When FrGdZnS3 in Cmcm is calculated with r²SCAN+rVV10, the mean atomic volume is 27.8 Å3/atom.
When tetragonal NbTi2Ge in P4/mmm is calculated with r2SCAN, the orbital-resolved DOS at E_F for Ti 3d (eV⁻¹ per Ti atom) is 0.75, the orbital-resolved DOS at E_F for Nb 4d (eV⁻¹ per Nb atom) is 0.64, the orbital-resolved DOS at E_F for Ge 4s (eV⁻¹ per Ge atom) is 0.007 and the orbital-resolved DOS at E_F for Ge 4p (eV⁻¹ per Ge atom) is 0.11.